Computed values

ordered Hf₀.₅Zr₀.₅O₂ (Pc), Si-for-Hf substitution, M_tot = 1 μ_B at q = -1, M_tot = 0 μ_B at q = -2 by DD-r2SCAN (remark: a lower electronic state was found; such barriers missed their lab check, and real ones can be far lower) -> classical barrier for electron capture at charge state -1 (configuration-coordinate diagram) 0.02 eV, E_b (Marcus), electron capture, q = -1 0.04 eV
GaP (F-43m), interstitial Li at the P core of the 30° Shockley partial, Burgers vector 1/6⟨112⟩, line along ⟨110⟩, glide plane (111), core structure: glide set, with its core atoms paired along the line, one defect per 15.4 Å of line by HSE06 on r2SCAN geometries (remark: not checked against measurements; includes the potential of a charged line, which depends on the cell) -> charge transition level ε(+1/-1) at the dislocation core, relative to the bulk VBM 0.75 eV